{"compound": "ordered Ga₀.₅Al₀.₅P", "space_group": "P3m1", "system": "+1.2% shear deformation between [11̄00] and [0001]", "method": "DFT-r2SCAN", "energy relative to the unstrained cell [meV/atom]": 0.396, "shear stress [GPa]": 0.526}
{"compound": "YbOCl", "space_group": "R-3m", "method": "LDA (VWN)", "density of states within about 0.2 eV of the Fermi level [states/eV per atom]": 3.801}